[DFT-r2SCAN] film of CoSi₂ on 4H-SiC(0001): areal energy density of the interface = 1.98 J m⁻²
[r2SCAN with HSE06 band edges] largely disordered Hf₃Cu/a-HfO₂ (remark: a learned potential made the glass; doubtful): p-type barrier height = 4.376 eV